Q: What does DFT-HSE06 give for ZrO₂:Nd (12.5 cat%) in the monoclinic P21/c phase with compensating V_O on 3.12% of sites (zero stress, one Zr₂₈Nd₄O₆₂ special quasirandom structure (SQS)) (remark: not checked against measurements)?
A: The direction-averaged optical permittivity is 4.41.

Task: estimate the r²SCAN+rVV10 result for monoclinic (P21/c) HfO2 with La on 6.25% of the cation sites, Si on 3.12% of the cation sites and compensating vacancies on 1.56% of the O sites (stress-free, one quasi-random Hf29La2SiO63 cell) (remark: not checked against measurements).
Answer: direction-averaged optical permittivity 4.48

Task: estimate the DFT-r2SCAN result for Hf₀.₅Zr₀.₅O₂:Gd (6.25 cat%) in the monoclinic P21/c phase with compensating V_O on 1.56% of sites (zero stress, one Hf₁₅Zr₁₅Gd₂O₆₃ special quasirandom structure (SQS)) (remark: not checked against measurements).
Answer: direction-averaged optical permittivity 4.62

Task: estimate the DFT-HSE06 result for polar orthorhombic ZrO₂ (space group Pca2_1) with 12.5% of the cations replaced by Y and 6.25% by Mo (zero stress, one Zr₂₆Y₄Mo₂O₆₄ special quasirandom structure (SQS)) (remark: not checked against measurements).
Answer: direction-averaged optical permittivity 4.64